When HCN adsorbed on the mixed aluminum/iridium-terminated (110) face of IrAl already carrying 15.6 aluminum adatoms per square nanometer (in-plane cell area 1.02 nm²) is calculated with rev-vdW-DF2, the work function change on adsorption is -0.39 eV and the highest harmonic wavenumber of the adsorbate is 3026 cm-1.